1. AlGa3O4F4 (C2, monoclinic): optB86b-vdW net moment 0.00 μB/atom
2. Nb4CuNa3O12 (P-1, triclinic): hybrid DFT (HSE06) computed least direct gap 2.92 eV
3. BaWS4 (I41/acd): a fit to the RPA's screening (on r²SCAN's bands) inverse range of the screening 1.19 Å⁻¹
4. Ti2TlRbO5(0 1 0) surface (Cm, monoclinic): DFT (r2SCAN) surface energy 0.52 J/m2
5. Sn7Ti3ScSbO16 (C2/m, monoclinic): r²SCAN, with faces that a learned potential relaxed and DFT didn't formation energy of a 5 nm particle, from slabs that a learned potential relaxed and DFT didn't -2.146 eV per atom
6. Heusler InTiPd2: r²SCAN with the RPA's correction mean energy of a set of vacancies with the RPA's correction 1.31 eV
7. InCu4Lu3Ba6O10Se4(5 1 1) surface (Cm, monoclinic): DFT (r2SCAN) (remark: may be polar) surface energy 0.75 J/m2
8. Ti3WC4 (P63/mmc): DFT (PBEsol) net moment 0.00 μB/atom
9. Zr9Cs2C9 (P4/nmm, tetragonal), without spin polarization: r²SCAN+rVV10 volume 21.7 Å³/atom
10. PaCs2O3 (Cmcm, orthorhombic): r²SCAN+rVV10 computed least direct gap 0.82 eV
11. Ca3Li4Si2N6 (C2/c, monoclinic): r²SCAN+rVV10 shear modulus 86 GPa, Young's modulus 202 GPa
12. Co2NiSn6 (Immm), slab: large: DFT (r2SCAN) adsorption energy of H by r2SCAN -0.19 eV, adsorption energy of O by r2SCAN 0.90 eV, adsorption energy of H less that of O by r2SCAN -1.09 eV